Calculated properties

According to HSE06 ΔSCF on r2SCAN geometries, an In atom (with a share of the trapped electrons; neighbours O at 2.09, 2.18, 2.24 and 2.26 Å; nearest metal Zn at 2.82 Å; 4.88 Å from the defect) at interstitial H (charge -1; as a hydroxyl; nearest metals Ga at 2.4 Å, Ga at 2.5 Å, Zn at 2.5 Å, Ga at 2.8 Å and In at 2.8 Å) in amorphous InGaZnO4 (cooled at 3 K/ps) (remark: not checked against measurements; a learned potential made the glass; the structure isn't a minimum in HSE06; metals trap two of the electrons, and in HSE06 such forms are almost never as stable as charge +1; includes a lasting rearrangement of the glass; without the cell's charged background, about 0.2 eV higher per unit of positive charge) has an In 3d core-level shift (CLS) from the mean In binding energy in the pristine film of -0.08 eV.